## Ru(dmbd)(CO)₂* on a-TiO₂ (4.1 OH per nm²), formed via Ru(dmbd)(CO)₃ → Ru(dmbd)(CO)₂* + CO, H2 adsorbed, in-plane cell area 1.46 nm², pressure of the gas 10 Pa
transition-state theory on r2SCAN+rVV10 results
remark: not checked against measurements; one patch of a glass that a learned potential made
log10 of the equilibrium fractional coverage by the intact molecule, ignoring reactions (250 °C): -6.8

## pristine Ru(0001), RuO4 adsorbed on a full inhibitor layer of trimethoxy(propyl)silane (bound by Si(nPr)(OMe)3 → SiC6H15O3* + ½ H2; 1.9 per nm²), less one molecule per cell,, in-plane cell area 1.57 nm², pressure of the gas 10 Pa
transition-state theory on rev-vdW-DF2//r2SCAN+rVV10 results
remark: not checked against measurements; its electronic state is in doubt; with estimated vibrations
log10 of the equilibrium fractional coverage by the intact molecule, ignoring reactions (250 °C): 0.0

## amorphous SiO₂ surface with an OH density of 4.1 nm⁻², hexamethyldisilazane adsorbed, in-plane cell area 1.45 nm², pressure of the gas 10 Pa
transition-state theory on r2SCAN+rVV10 results
remark: not checked against measurements; one patch of a glass that a learned potential made; the reference surface relaxed to a lower form; the slab has a lower form
log10 of the equilibrium fractional coverage by the intact molecule, ignoring reactions (250 °C): -4.7

## amorphous Si₃N₄ film surface with NH₂ and NH site densities of 4.3 and 4.3 nm⁻², respectively, RuO4 adsorbed on a full inhibitor layer of 1,2,4-triazole (bound by triazole + NH2* → C2H2N3* + NH3; 3.4 per nm²), in-plane cell area 1.16 nm², pressure of the gas 10 Pa
transition-state theory on optB88-vdW//r2SCAN+rVV10 results
remark: not checked against measurements; one patch of a glass that a learned potential made; the slab has a lower form; with estimated vibrations
log10 of the equilibrium fractional coverage by the intact molecule, ignoring reactions (250 °C): -5.7

## clean TiN(100) surface, tricarbonyl(trimethylenemethane)ruthenium adsorbed on a full inhibitor layer of acetylacetone (enol) (bound by Hacac → C5H7O2* + ½ H2; 3.4 per nm²), in-plane cell area 1.78 nm², pressure of the gas 10 Pa
transition-state theory on optB88-vdW//r2SCAN+rVV10 results
remark: not checked against measurements; its electronic state is in doubt; with estimated vibrations
log10 of the equilibrium fractional coverage by the intact molecule, ignoring reactions (250 °C): -8.8

## amorphous Al₂O₃ surface with an OH density of 7.2 nm⁻², bis(ethylcyclopentadienyl)ruthenium adsorbed on a full inhibitor layer of aniline (bound by aniline + OH* → C6H6N* + H2O; 4.5 per nm²), in-plane cell area 1.11 nm², pressure of the gas 10 Pa
transition-state theory on rev-vdW-DF2//r2SCAN+rVV10 results
remark: not checked against measurements; one patch of a glass that a learned potential made; the slab has a lower form; with estimated vibrations
log10 of the equilibrium fractional coverage by the intact molecule, ignoring reactions (250 °C): -9.4

## bare W(110), AlCl3 adsorbed on a full inhibitor layer of aniline (bound by aniline → C6H6N* + ½ H2; 2.0 per nm²), 1.48 nm² cell, gas at 10 Pa
transition-state theory on r2SCAN+rVV10 results
remark: not checked against measurements; with estimated vibrations
log10 of the equilibrium fractional coverage by the intact molecule, ignoring reactions (250 °C): 0.0

## amorphous WO3 with 4.1 OH per nm² (a model of tungsten's native oxide), MoCl5 adsorbed on a full inhibitor layer of bis(dimethylamino)dimethylsilane (bound by SiMe2(NMe2)2 + 2 H* → SiC4H13N* + C2H7N; 2.0 per nm²), less one molecule per cell,, 1.46 nm² cell, gas at 10 Pa
transition-state theory on r2SCAN+rVV10 results
remark: not checked against measurements; one patch of a glass that a learned potential made; with estimated vibrations
log10 of the equilibrium fractional coverage by the intact molecule, ignoring reactions (400 °C): -0.3

## pristine Cu(111), methoxo(methyl)bis(methylcyclopentadienyl)hafnium adsorbed on a full inhibitor layer of pyridine (bound by pyridine → C5H4N* + ½ H2; 4.7 per nm²), less one molecule per cell,, in-plane cell area 1.48 nm², pressure of the gas 10 Pa
transition-state theory on optB88-vdW//r2SCAN+rVV10 results
remark: not checked against measurements; with estimated vibrations
log10 of the equilibrium fractional coverage by the intact molecule, ignoring reactions (250 °C): -4.0

## wurtzite-type CoO(0001) surface with a bridging OH coverage of 5.7 nm⁻² (model of the native oxide of Co), bis(cyclopentadienyl)ruthenium adsorbed, in-plane cell area 1.40 nm², pressure of the gas 10 Pa
transition-state theory on HSE06-D3(BJ)//r2SCAN+rVV10 results
remark: not checked against measurements
log10 of the equilibrium fractional coverage by the intact molecule, ignoring reactions (250 °C): -5.7

## pristine Mo(110), bis(diethylamino)silane adsorbed on a full inhibitor layer of butanethiol (bound by BuSH → C4H9S* + ½ H2; 5.9 per nm²), less one molecule per cell,, in-plane cell area 1.54 nm², pressure of the gas 10 Pa
transition-state theory on r2SCAN+rVV10 results
remark: not checked against measurements; with estimated vibrations
log10 of the equilibrium fractional coverage by the intact molecule, ignoring reactions (250 °C): -11.2

## amorphous MoO3 with 4.1 OH per nm² (a model of molybdenum's native oxide), bis(2,4-dimethylpentadienyl)ruthenium adsorbed, 1.46 nm² cell, gas at 10 Pa
transition-state theory on r2SCAN+rVV10 results
remark: not checked against measurements; a structure isn't fully relaxed; includes a surface proton's move; its electronic state is in doubt; one patch of a glass that a learned potential made; with estimated vibrations
log10 of the equilibrium fractional coverage by the intact molecule, ignoring reactions (250 °C): -2.8

## AlN(0001), with NH2 on three in four of the top Al atoms and NH3 on the rest, bis(ethylcyclopentadienyl)ruthenium adsorbed, 1.00 nm² cell, gas at 10 Pa
transition-state theory on r2SCAN+rVV10 results
remark: not checked against measurements; crowded by its periodic images; the polar slab has an unscreened field
log10 of the equilibrium fractional coverage by the intact molecule, ignoring reactions (250 °C): -6.4

## amorphous HfO₂ surface with an OH density of 6.7 nm⁻², bis(cyclopentadienyl)dimethylhafnium adsorbed on a full inhibitor layer of aniline (bound by aniline + OH* → C6H6N* + H2O; 4.2 per nm²), less one molecule per cell,, in-plane cell area 1.19 nm², pressure of the gas 10 Pa
transition-state theory on optB88-vdW//r2SCAN+rVV10 results
remark: not checked against measurements; one patch of a glass that a learned potential made; with estimated vibrations
log10 of the equilibrium fractional coverage by the intact molecule, ignoring reactions (250 °C): -5.5

## Cu2O(100) with 5.6 bridging OH per nm² (a model of copper's native oxide), bis(cyclopentadienyl)ruthenium adsorbed, 1.43 nm² cell, gas at 10 Pa
transition-state theory on rev-vdW-DF2//r2SCAN+rVV10 results
remark: not checked against measurements
log10 of the equilibrium fractional coverage by the intact molecule, ignoring reactions (250 °C): -6.8